compound, space group, system, method, result
Ag2V3TeS6, Amm2, -, r²SCAN, 5p orbital population per Te atom (occupied states) 4.2; mean energy of the filled tellurium 5p states measured from the Fermi level -2.90 eV; 3p orbital population per S atom (occupied states) 4.5; mean energy of the filled sulfur 3p states measured from the Fermi level -4.00 eV
Mn5Te8, C2/m, -, r2SCAN+rVV10, mean Bader charge on manganese atoms 0.92 e; mean Bader charge on tellurium atoms -0.57 e
Rb2NaScBi2, Ibam, -, r2SCAN+rVV10, 6p orbital population per Bi atom (occupied states) 4.4; Bi 6p-band center vs. VBM (occupied states) -1.20 eV
NbPt12Ga3, P4/mmm, -, r²SCAN, Nb 4d PDOS at EF (states/eV/Nb atom) 0.18; Pt 5d PDOS at EF (states/eV/Pt atom) 0.58; Ga 4s PDOS at EF (states/eV/Ga atom) 0.036; Ga 4p PDOS at EF (states/eV/Ga atom) 0.083
Ni3Sb2, Ibam, -, r²SCAN, unscreened Drude plasma frequency ħω_p 3.93 eV; lowest of the three principal unscreened plasma energies 3.63 eV; lowest bulk plasmon energy 17.56 eV; localised surface plasmon Q factor (−ε1/ε2) for 633 nm light 0.20; solar absorptance of an opaque sample 38 %; luminous transmittance of a 10 nm thick film 22 %
V2Mn3Ga3, Immm, -, r²SCAN, 3d orbital population per V atom (occupied states) 4.0; mean energy of the filled vanadium 3d states measured from the Fermi level -1.73 eV; 3d orbital population per Mn atom (occupied states) 5.7; mean energy of the filled manganese 3d states measured from the Fermi level -2.91 eV; 4s orbital population per Ga atom (occupied states) 1.2; mean energy of the filled gallium 4s states measured from the Fermi level -7.27 eV
ZrNb3V8, P3m1, -, r²SCAN, optical absorption per unit volume of a small spherical particle in water between 400 and 700 nm 9.7 μm²/μm³; optical absorption per unit volume of a small spherical particle in water between 700 and 1350 nm 3.1 μm²/μm³
Hf2Pt3Cu, P4mm, -, r²SCAN, "plasma energy ħω_p 4.70 eV; vF,rms 7.07 ×10⁵ m/s; ρ·λ 16.4 ×10⁻¹⁶ Ω m²; ħω_p,min 3.89 eV; maximum Drude plasma frequency 5.06 eV; electrical resistivity times electron mean free path (ρ·λ) for transport along the best axis 14.0 ×10⁻¹⁶ Ω m²"
Rb2LiGdCl6, Fm-3m, -, r2SCAN+rVV10, net magnetization 0.30 T
YPdIn2, Cmcm, -, r²SCAN, unscreened Drude plasma frequency ħω_p 3.85 eV; lowest of the three principal unscreened plasma energies 3.28 eV; lowest bulk plasmon energy 12.27 eV; localised surface plasmon Q factor (−ε1/ε2) for 633 nm light 0.17; solar absorptance of an opaque sample 43 %; luminous transmittance of a 10 nm thick film 26 %
ordered Rb1.5K0.5CO3, P-3m1, -, r²SCAN, electron effective mass 0.57 m₀
K2MoO3(C2O4)·H2O, P21/c, -, r2SCAN+U+rVV10, 3p orbital population per K atom (occupied states) 6.0; K 3p-band center vs. VBM (occupied states) -10.82 eV; 4d orbital population per Mo atom (occupied states) 3.4; Mo 4d-band center vs. VBM (occupied states) -3.82 eV; 1s orbital population per H atom (occupied states) 0.4; H 1s-band center vs. VBM (occupied states) -6.37 eV
ordered Hf0.5Ti0.5Cu2Al, P4/mmm, -, r²SCAN, volume 14.0 Å3/atom
C14H10CuN6O4, Cc, -, r2SCAN+rVV10 shifted to the HSE06 gap, direct-transition absorption onset at α = 1 × 10⁴ cm⁻¹ 3.91 eV; computed optical absorption onset relative to Eg 0.00 eV; direct-transition absorption onset at α = 10 × 10⁴ cm⁻¹ 3.95 eV; α_direct at λ = 589 nm 0.00 per μm; ideal solar conversion efficiency of a 0.5 micron thick PV cell without phonon-assisted absorption 0.1 %
Cu3SnS4, I-42m, -, r²SCAN, absorptive part ε2 of the interband dielectric function averaged from 800 to 2500 nm 3.9
LaMg4Zn2, Cmmm, -, r²SCAN, imaginary part of the dielectric constant due to interband transitions at 0.5 eV 82; imaginary part of the dielectric constant due to interband transitions at 0.75 eV 52; imaginary part of the dielectric constant due to interband transitions at 1 eV 33; imaginary part of the dielectric constant due to interband transitions at 1.25 eV 24; imaginary part of the dielectric constant due to interband transitions at 1.5 eV 27; imaginary part of the dielectric constant due to interband transitions at 2 eV 20
MgSc2HfO6, R3, -, r²SCAN, computed dE_g^dir/d ln V -2.37 eV; bulk modulus B 174 GPa
C14H21NO2S, P1, -, r2SCAN+rVV10, ΔE(VB1–VB2) 0.18 eV
Ba2Pt8P, Amm2, -, r²SCAN, minimum Pt–P interatomic distance 2.28 Å; minimum Pt–Pt interatomic distance 2.69 Å; minimum Ba–Pt interatomic distance 3.12 Å
BiCu2VO6, P-1, -, r2SCAN+U, E_hull 23 meV atom⁻¹; mass per unit volume 6.27 g/cm3; heat of formation with spin-orbit effects included -1.484 eV per atom
C24H20I8N2, P-1, -, r2SCAN+rVV10, 2p orbital population per C atom (occupied states) 2.7; C 2p-band center vs. VBM (occupied states) -5.44 eV; 1s orbital population per H atom (occupied states) 0.7; H 1s-band center vs. VBM (occupied states) -6.39 eV; 2p orbital population per N atom (occupied states) 2.6; N 2p-band center vs. VBM (occupied states) -6.57 eV
TlPbSeCl, R3m, -, r2SCAN+rVV10, mn* parallel to the (001) plane 0.36 m₀; me* along c 0.79 m₀
V3Mo3Al2, R32, -, r²SCAN, real permittivity ε′ at 633 nm 4.3; ε2 at 633 nm 32
LiMgAsO4, Cmcm, -, r²SCAN, me*[100] 0.43 m₀; electron effective mass along b 0.50 m₀; me* along c 0.53 m₀
RhTe5, Cmmm, -, r2SCAN+rVV10, ΔHf -0.12 eV per atom
AgGa3, Pm-3m, -, r²SCAN, imaginary part of the dielectric constant due to interband transitions at 0.5 eV 62; imaginary part of the dielectric constant due to interband transitions at 0.75 eV 27; imaginary part of the dielectric constant due to interband transitions at 1 eV 29; imaginary part of the dielectric constant due to interband transitions at 1.25 eV 46; imaginary part of the dielectric constant due to interband transitions at 1.5 eV 39; imaginary part of the dielectric constant due to interband transitions at 2 eV 27
NaTl2MnCl6, I4/m, -, r2SCAN+U+rVV10, magnetic moment per atom 0.40 Bohr magnetons per atom
MnFeRh6, P4/mmm, -, r²SCAN, real permittivity ε′ at 633 nm -25; ε2 at 633 nm 35
Hf2NiRuSb2, I-42d, 99Ru Mössbauer effect, r²SCAN, Ru isomer shift δ (vs. Ru metal) -0.30 mm/s; Ru quadrupole coupling constant 0.03 mm/s; Vzz(Ru) 0.36 ×10²¹ V/m²; electric field gradient asymmetry η at the ruthenium nucleus 0.00
Gd2Fe2I, P63/mmc, -, r²SCAN, "plasma energy ħω_p 2.52 eV; vF,rms 2.98 ×10⁵ m/s; ρ·λ 26.5 ×10⁻¹⁶ Ω m²; ħω_p,min 1.05 eV; maximum Drude plasma frequency 3.00 eV; electrical resistivity times electron mean free path (ρ·λ) for transport along the best axis 19.3 ×10⁻¹⁶ Ω m²"
ordered Zr2In0.5Ga0.5C, P-6m2, -, r²SCAN, K0 132 GPa
Y3Pt2ZnIn3, P-62m, -, r²SCAN, optical absorption per unit volume of a small spherical particle in water between 400 and 700 nm 16 μm²/μm³; optical absorption per unit volume of a small spherical particle in water between 700 and 1350 nm 4.0 μm²/μm³